Computed values

A15 triniobium aluminide, rhodium incorporated on the niobium sublattice (Rh_Nb), 1 in 24 by r2SCAN → substitutional energy -1.31 eV
SrRu2GeAs in I4mm, iron incorporated on the ruthenium sublattice (Fe_Ru), 1 in 10 by PBEsol → substitutional energy 0.48 eV
La8As4PSe3 in R-3m, potassium incorporated on the lanthanum sublattice (K_La) (next to 3 As and 3 Se), 1 in 16 by r2SCAN+D3(BJ)-ATM+SOC (remark: doubtful: it includes the strain energy of another functional's geometry) → substitutional energy 1.81 eV
Zr5FeSb3 in P63/mcm, nickel incorporated on the iron sublattice (Ni_Fe), 1 in 4 by HSE06 (remark: doubtful) → substitutional energy -0.83 eV
SnHgS2 in P3m1, arsenic incorporated on the sulfur sublattice (As_S) (site 1 of 2), 1 in 18 by PBEsol → substitutional energy 1.37 eV
tungsten diphosphide (WP2) in C2/m, silver incorporated on the tungsten sublattice (Ag_W), 1 in 12 by MACE-MPA-0 (machine-learned potential) → substitutional energy 3.15 eV
wolframite InTaO4 in P2/c, Lu substituting for Ta, 1 in 4 by r2SCAN+rVV10 (remark: doubtful: it includes the strain energy of another functional's geometry) → substitutional energy 4.38 eV
6R-tantalum(IV) selenide, sulfur incorporated on the selenium sublattice (S_Se) (site 2 of 4), 1 in 16 by rVV10 → substitutional energy -0.71 eV
In6NP5 in P3m1, Si substituting for N, 1 in 4 by HSE06 → substitutional energy -0.35 eV
Hf3Ta2S3Se7 in P3m1, I substituting for Se (site 4 of 7), 1 in 21 by LDA (remark: doubtful: it includes the strain energy of another functional's geometry) → substitutional energy 0.06 eV
CuAlSeTe in I212121, sulfur incorporated on the selenium sublattice (S_Se), 1 in 8 by SevenNet-0 (machine-learned potential) → substitutional energy -0.20 eV
TiGeTe4 in Cmc21, selenium incorporated on the tellurium sublattice (Se_Te) (site 4 of 4), 1 in 24 by HSE06+D3(BJ) → substitutional energy -0.32 eV
Mg4Au3Cu in R-3m, Pd substituting for Au (14-fold site), 1 in 12 by PET-OMat-S (machine-learned potential) → substitutional energy -0.23 eV
Pt2AgS4 in I41/amd, Te substituting for S, 1 in 16 by LDA (remark: doubtful: it includes the strain energy of another functional's geometry) → substitutional energy 0.51 eV
In2GaTe2Se in C2, I substituting for Se, 1 in 5 by r2SCAN → substitutional energy 0.21 eV
CrAl2 in Cmcm, tin incorporated on the aluminum sublattice (Sn_Al) (next to 8 Al and 6 Cr), 1 in 32 by MACE-MPA-0 (machine-learned potential) → substitutional energy 1.07 eV
Ca2AlGeP in P-1, silicon incorporated on the aluminum sublattice (Si_Al), 1 in 6 by r2SCAN+SOC (remark: doubtful: it includes the strain energy of another functional's geometry) → substitutional energy 1.02 eV
Cr3Al in Pm-3n, lead incorporated on the aluminum sublattice (Pb_Al), 1 in 8 by SevenNet-0 (machine-learned potential) → substitutional energy 2.75 eV
Y8Sb3Te4S in R-3m, germanium incorporated on the antimony sublattice (Ge_Sb), 1 in 6 by MACE-MPA-0 (machine-learned potential) → substitutional energy -0.03 eV
Ti2Ni-type Hf2Rh, tantalum incorporated on the hafnium sublattice (Ta_Hf) (6-fold site), 1 in 16 by vdW-DF3-opt2 (remark: doubtful: it includes the strain energy of another functional's geometry) → substitutional energy 0.63 eV
HfW2 in P63/mmc, tantalum incorporated on the tungsten sublattice (Ta_W) (6-fold site), 1 in 24 by r2SCAN → substitutional energy 0.17 eV
LiNbO3-type zinc tin trioxide in R3c, cobalt incorporated on the tin sublattice (Co_Sn), 1 in 8 by PBEsol (remark: doubtful) → substitutional energy 3.62 eV
Cs2Li2HfSe4 in C222, Sr substituting for Cs, 1 in 8 by N12 (remark: doubtful: it includes the strain energy of another functional's geometry) → substitutional energy 1.27 eV
Na2NiH4 in I4/mmm, palladium incorporated on the nickel sublattice (Pd_Ni), 1 in 9 by vdW-DF-cx (remark: doubtful: it includes the strain energy of another functional's geometry) → substitutional energy -0.37 eV